DFT (r2SCAN) run on Mg2TiO4 in P4122, (100) surface, ending in Mg3TiO4 over 2 O and 2 Mg, from the bulk band edges finished: electron affinity χ = 3.2 eV
DFT (r2SCAN) run on ZnBe3O4 (103) in I-42m, terminated by half a layer of O, with Be beneath, from the bulk band edges finished: electron affinity χ = 2.0 eV
DFT (r2SCAN) run on wurtzite GaN in P63mc, C on N's site next to Zn on Ga's site finished: metastable (+4/+3) defect level above the top of the valence band = 0.26 eV, metastable (+3/+2) defect level above the top of the valence band = 0.11 eV, metastable (+2/+1) defect level above the top of the valence band = 0.33 eV, metastable (+1/0) defect level above the top of the valence band = -0.09 eV, metastable (0/-1) defect level above the top of the valence band = 0.35 eV
DFT (r2SCAN) run on Ba6In2O (210) in Fm-3m, terminated by half a layer of Ba2In2, with Ba beneath finished: E_vac − E_F = 2.2 eV
r2SCAN+rVV10 with HSE06 band edges run on Cd4SeS3 in R3m, Cd vacancy, site 3a at 0 0 0 (remark: further charges may be stable) finished: number of unpaired electrons in the +2 charge state = 0.00, number of unpaired electrons in the -1 charge state = 1, number of unpaired electrons in the -2 charge state = 0.00
r2SCAN with HSE06 band edges run on K5Y2Si4O13F in P21/m, vacancy on the K sublattice, 2e (0.3, 0.25, 0.49) (remark: further charges may be stable) finished: (0/-1) defect level above the top of the valence band = 1.40 eV, (0/-1) defect level below the bottom of the conduction band = 4.78 eV
DFT (r2SCAN) run on Fe7Co in Immm, (011) surface, ending in half a plane of Fe over Fe, Fe, Fe and Co finished: atom-projected moment m of the Fe atoms closest to the surface = 3.12 μ_B, atom-projected moment m of the Co atoms closest to the surface = 1.92 μ_B
DFT (r2SCAN) run on kesterite Cu2BeSnSe4 (102), Se-terminated, with Cu2BeSnSe beneath finished: E_vac − E_F = 5.4 eV